First-principles data

| Formula | Space group | Method | Remark | Result | expt. |
|---|---|---|---|---|---|
| Rb$_{3}$W$_{2}$Cl$_{9}$ | P6$_{3}$/mmc, hexagonal | HSE06 | - | high-frequency dielectric constant 3.11; refractive index n 1.76; birefringence Δn 0.150; reflectance in the transparent region below the gap 0.076; electronic polarizability α$_{e}$ 37.3 Å³ per formula unit | - |
| AgCO$_{2}$ (silver oxalate) | P2$_{1}$/c, monoclinic | r2SCAN | - | high-frequency dielectric constant 3.81; lattice contribution to the static dielectric constant 3.85; refractive index n 1.95; birefringence Δn 0.235; reflectance in the transparent region below the gap 0.104; electronic polarizability α$_{e}$ 5.61 Å³ per formula unit | - |
| BiN2F3 | P21/m | HSE06 | - | high-frequency dielectric constant 2.32; refractive index n 1.52; birefringence Δn 0.157; reflectance in the transparent region below the gap 0.043; electronic polarizability α$_{e}$ 7.67 Å³ per formula unit | - |
| Nb$_{2}$Se$_{9}$ | C2/c, monoclinic | r²SCAN and r²SCAN+rVV10 | - | high-frequency dielectric constant 8.46; lattice contribution to the static dielectric constant 3.94; refractive index n 2.91; birefringence Δn 0.679; reflectance in the transparent region below the gap 0.239; electronic polarizability α$_{e}$ 48.6 Å³ per formula unit | - |
| LaAsP$_{4}$ | P2$_{1}$/m, monoclinic | r2SCAN | - | high-frequency dielectric constant 11.3; lattice contribution to the static dielectric constant 2.79; refractive index n 3.37; birefringence Δn 0.272; reflectance in the transparent region below the gap 0.294; electronic polarizability α$_{e}$ 25.6 Å³ per formula unit | - |
| Hf(SeO$_{3}$)$_{2}$ (hafnium selenite) | P2$_{1}$/c, monoclinic | HSE06 | - | high-frequency dielectric constant 3.22; refractive index n 1.80; birefringence Δn 0.145; reflectance in the transparent region below the gap 0.081; electronic polarizability α$_{e}$ 14.4 Å³ per formula unit | - |
| K2NaRhF6 | Fm-3m | HSE06 | - | high-frequency dielectric constant 2.16; refractive index n 1.47; birefringence Δn 0.000; reflectance in the transparent region below the gap 0.036; electronic polarizability α$_{e}$ 9.63 Å³ per formula unit | - |
| AsTeSe | C2/m | r²SCAN and r²SCAN+rVV10 | has imaginary modes | high-frequency dielectric constant 20.8; refractive index n 4.56; birefringence Δn 2.495; reflectance in the transparent region below the gap 0.410; electronic polarizability α$_{e}$ 17.6 Å³ per formula unit; frequency of the highest polar LO mode 279 cm-1 | - |
| Sr$_{5}$CaAl$_{2}$O$_{8}$F$_{2}$ | Fmm2, orthorhombic | r2SCAN | - | high-frequency dielectric constant 3.20; lattice contribution to the static dielectric constant 13.3; refractive index n 1.79; birefringence Δn 0.007; reflectance in the transparent region below the gap 0.080; electronic polarizability α$_{e}$ 25.0 Å³ per formula unit | - |
| CsVCl$_{3}$ (cesium vanadium trichloride) | P6$_{3}$/mmc, hexagonal | r²SCAN+U+rVV10 and HSE06 | - | high-frequency dielectric constant 2.99; lattice contribution to the static dielectric constant 2.65; refractive index n 1.73; birefringence Δn 0.104; reflectance in the transparent region below the gap 0.071; electronic polarizability α$_{e}$ 12.8 Å³ per formula unit | - |
| MgCd$_{3}$S$_{4}$ | P$\bar{4}$3m, cubic | r²SCAN and r²SCAN+rVV10 | - | high-frequency dielectric constant 4.95; lattice contribution to the static dielectric constant 3.14; refractive index n 2.22; birefringence Δn 0.000; reflectance in the transparent region below the gap 0.144; electronic polarizability α$_{e}$ 26.4 Å³ per formula unit | - |
| VSF$_{3}$ | P2$_{1}$/c, monoclinic | HSE06 | - | high-frequency dielectric constant 3.31; refractive index n 1.82; birefringence Δn 0.220; reflectance in the transparent region below the gap 0.084; electronic polarizability α$_{e}$ 7.67 Å³ per formula unit | - |
| epsilon-zinc hydroxide | - | HSE06 | - | high-frequency dielectric constant 2.44; refractive index n 1.56; birefringence Δn 0.003; reflectance in the transparent region below the gap 0.048; electronic polarizability α$_{e}$ 4.04 Å³ per formula unit | refractive index = 1.5777 (at 589 nm, middle principal value) |
| Ba$_{2}$LaSbO$_{6}$ | C2/m, monoclinic | r2SCAN | - | high-frequency dielectric constant 4.01; lattice contribution to the static dielectric constant 17.9; refractive index n 2.00; birefringence Δn 0.020; reflectance in the transparent region below the gap 0.112; electronic polarizability α$_{e}$ 19.3 Å³ per formula unit | - |
| SrCuPS$_{4}$ | I$\bar{4}$, tetragonal | r²SCAN and r²SCAN+rVV10 | - | high-frequency dielectric constant 5.24; lattice contribution to the static dielectric constant 5.03; refractive index n 2.29; birefringence Δn 0.173; reflectance in the transparent region below the gap 0.154; electronic polarizability α$_{e}$ 23.5 Å³ per formula unit | - |
| CsGdHgSe$_{3}$ | Cmcm, orthorhombic | HSE06 | - | high-frequency dielectric constant 5.47; refractive index n 2.34; birefringence Δn 0.404; reflectance in the transparent region below the gap 0.161; electronic polarizability α$_{e}$ 26.8 Å³ per formula unit | - |